Computed values

Fm-3m RbI(100) on P42/nmc HfO2(001)
functional: r2SCAN+rVV10
ideal work of separation: 0.419 J/m2
d_min (film–substrate): 2.97 Å
interface dipole Δ: -1.46 eV

cubic CaSe(100)/cubic AgSbF₆(100) interface
functional: r2SCAN+rVV10
ideal work of separation: 0.760 J/m2
d_min (film–substrate): 2.38 Å
interface dipole Δ: -0.270 eV

fluorite-type PtIn₂(111)/GaSe(0001) (P6₃/mmc) interface
functional: r2SCAN+rVV10
remark: this method failed a lab check: work of separation
ideal work of separation: 0.321 J/m2

cubic FeNi₃(100)/tetragonal Ba₃SiO₅(001) contact
functional: r2SCAN+rVV10 with HSE06 band edges
remark: this method failed a lab check: a barrier's change between two metals on one substrate
Ec − EF at the interface: 2.95 eV
EF − Ev at the interface: 1.99 eV

GaN channel with an a-Zr₀.₈Ca₀.₂O₁.₈ dielectric
functional: dielectric-dependent PBE0
remark: a learned potential made the glass
calculated Eg (insulator): 5.82 eV

hexagonal PtSb(10-11)/CrB-type TaB(010) interface
functional: r2SCAN+rVV10
ideal work of separation: 4.43 J/m2
d_min (film–substrate): 2.27 Å
work function difference (PtSb minus TaB): 0.576 eV

trigonal CaCd₂As₂(0001)/tetragonal AgTcO₄(001) interface
functional: r2SCAN+rVV10
ideal work of separation: 0.684 J/m2
d_min (film–substrate): 2.31 Å
interface dipole Δ: -1.59 eV

orthorhombic SiSe₂(010)/orthorhombic SrZrO₃(010) interface
functional: r2SCAN+rVV10
ideal work of separation: 0.376 J/m2
d_min (film–substrate): 3.10 Å
interface dipole Δ: -0.714 eV